Formula	Space group	Functional	in-plane (ab) hole effective mass [m_0]	Hole effective mass along c [m_0]
Sr₄BiPO	I4mm, no. 107	r²SCAN+rVV10	0.32	28